Computed values

amorphous InGaZnO₄ surface with OH at an areal density of 6.9 nm⁻², Cl atom (in Cl5Si2; bonded to Si; one of 5 alike) of the adsorbed product of the step O-H* + Si2Cl6 → O-Si(SiCl3)Cl2* + HCl (SiCl3 = trichlorosilyl), adsorption density 0.86 nm⁻² | r2SCAN ΔSCF on r2SCAN+rVV10 geometries (remark: its lab check passed, but had no case like this; one small patch, and a learned potential made the glass; the surface is metastable, as it has a lower form; the product may have lower forms) | Cl 2p3/2 binding energy (referenced to the vacuum level of the adsorbate-free surface, calibrated to one measured line) 205.11 eV